Calculated properties

[r2SCAN meta-GGA] wurtzite indium nitride, +3.6% biaxial strain in the (0001) plane: E_strain = 30.27 meV per atom, average in-plane normal stress (+ tensile, − compressive) = 8.352 GPa
[r2SCAN meta-GGA] trigonal C2SiZr (P3m1, trigonal), +1.2% uniaxial strain along [11-20]: E_strain = 1.169 meV per atom, uniaxial tensile stress (negative in compression) = 2.347 GPa